Calculated properties

Compound	Space group	System	Theory	Remark	Ionization energy [eV]	experimental value
LiO<sub>2</sub>Cl	-	sheet	r²SCAN	-	5.46	-
CdBeO<sub>2</sub> (110)	I-42d	8.2 Å thin film	HSE	-	6.67	-
La<sub>2</sub>OSe<sub>2</sub> (100)	Cmc2<sub>1</sub>	8.3 Å thin film	HISS+SOC	-	5.20	-
Ca3Ag2F8	P2/m	(100) surface, 6.7 Å film	r²SCAN	-	6.10	-
CaSrI<sub>4</sub>	P2/m	sheet, number of layers: 1	PBEsol+D3	-	6.83	-
Sn2S2SeTe	Pm	sheet, 1 layer	r²SCAN+rVV10	doubtful	5.85	-
Mg<sub>3</sub>N<sub>2</sub> (10-10)	P6<sub>3</sub>/mmc	6.0 Å thin film	vdW-DF-cx	-	3.48	-
VSi<sub>2</sub>O<sub>6</sub> (001)	C2/c	5.0 Å thin film	GGA-PBEsol	-	5.16	-
BiScO<sub>4</sub> (001)	P2/c	10.6 Å thin film	rVV10	-	7.04	-
V<sub>2</sub>BaO<sub>6</sub> (010)	P2<sub>1</sub>/c	7.9 Å thin film	LDA+U	-	6.42	-
SnGe5	P21/m	(010) surface, 8.2 Å film, hydrogen-capped	HISS	doubtful: this k-mesh is coarse for a metal	4.92	-
Be<sub>2</sub>LiNaP<sub>2</sub> (11-20)	P-3m1	3.6 Å thin film	PBEsol+D3(BJ)	-	4.20	-
RaAg2SnSe4	I222	(001) surface, 8.5 Å film	HSE	-	5.72	-
Sc<sub>2</sub>S<sub>2</sub>BrI	-	sheet	r²SCAN+D3(BJ)	doubtful	6.50	-
TlNa<sub>2</sub>PS<sub>4</sub> (100)	I-42m	7.0 Å thin film	DFT-LDA	-	5.75	-
PdMnO<sub>4</sub>	C2/m	sheet, number of layers: 1	r²SCAN+rVV10	not the ground state	8.22	-
Zn<sub>2</sub>CdSTe<sub>2</sub> (100)	Imm2	12.6 Å thin film	GGA-PBEsol	-	5.25	-
HgCdSSe (11-20)	P3m1	6.3 Å thin film	GGA-PBEsol	-	5.79	-
NbBa<sub>2</sub>N<sub>3</sub> (001)	C2/c	13.1 Å thin film	HSE	-	4.12	-
AlLiH<sub>4</sub> (001)	I4<sub>1</sub>/a	13.0 Å thin film	PBEsol+D3(BJ)	-	6.46	-
Zr2PdSe6	C2/m	(100) surface, 9.9 Å film	r²SCAN	-	5.08	-
Ca2ZrO4	Pbam	(010) surface, 9.8 Å film	r²SCAN	-	5.21	-
3R-GaCuO<sub>2</sub> (10-10)	-	5.1 Å thin film	HSE	-	5.24	-
CaF2	Fm-3m	(311) surface, 21.2 Å film	vdW-DF3-opt2	-	7.58	CaF2 (Fm-3m): ionisation energy 11.96 eV (printed as work function, Fermi energy plus half the gap)